| compound | space group | functional | result |
|---|---|---|---|
| monoclinic CuLaH₄ | P2₁/m, no. 11 | r2SCAN | H 1s orbital occupancy per atom 1.2; EF-referenced center of mass of the occupied H 1s partial DOS -5.91 eV |
| triclinic C₁₄H₂₂Cu₃O₁₆S₂ | P-1, no. 2 | r2SCAN+rVV10 | Cu 3d orbital occupancy per atom 9.2; band center ε_3d − E_VBM of occupied Cu states -2.09 eV; H 1s orbital occupancy per atom 0.5; band center ε_1s − E_VBM of occupied H states -6.49 eV; C 2p orbital occupancy per atom 2.7; band center ε_2p − E_VBM of occupied C states -5.24 eV |
| Ba3SbP | Cmmm | r2SCAN+rVV10 | P 3p orbital occupancy per atom 5.0; band center ε_3p − E_VBM of occupied P states -1.47 eV |
| BaCu8P4 | I4/m | r2SCAN | Ba 5p orbital occupancy per atom 6.0; EF-referenced center of mass of the occupied Ba 5p partial DOS -13.94 eV; Cu 3d orbital occupancy per atom 9.7; EF-referenced center of mass of the occupied Cu 3d partial DOS -3.34 eV; P 3p orbital occupancy per atom 4.4; EF-referenced center of mass of the occupied P 3p partial DOS -4.05 eV |
| monoclinic Co₃N₂₂H₈ | P2₁/c, no. 14 | r2SCAN | Co 3d orbital occupancy per atom 7.3; band center ε_3d − E_VBM of occupied Co states -2.09 eV; N 2p orbital occupancy per atom 3.4; band center ε_2p − E_VBM of occupied N states -5.75 eV; H 1s orbital occupancy per atom 0.4; band center ε_1s − E_VBM of occupied H states -7.88 eV |
| orthorhombic TiY₂S₅ | Pnma, no. 62 | r2SCAN | Y 4d orbital occupancy per atom 1.8; Ti 3d orbital occupancy per atom 2.6; band center ε_3d − E_VBM of occupied Ti states -2.72 eV; S 3p orbital occupancy per atom 4.7; band center ε_3p − E_VBM of occupied S states -2.83 eV |
| orthorhombic UCoO₄ | Imma, no. 74 | r2SCAN+U | Co 3d orbital occupancy per atom 7.1; band center ε_3d − E_VBM of occupied Co states -2.75 eV; U 6d orbital occupancy per atom 1.6; band center ε_6d − E_VBM of occupied U states -4.14 eV; U 5f orbital occupancy per atom 2.4; band center ε_5f − E_VBM of occupied U states -2.43 eV |
| YSc2Zn | Immm | r2SCAN | Y 4d orbital occupancy per atom 2.4; EF-referenced center of mass of the occupied Y 4d partial DOS -1.27 eV; Sc 3d orbital occupancy per atom 1.9; EF-referenced center of mass of the occupied Sc 3d partial DOS -0.83 eV; Zn 3d orbital occupancy per atom 9.9; EF-referenced center of mass of the occupied Zn 3d partial DOS -7.10 eV |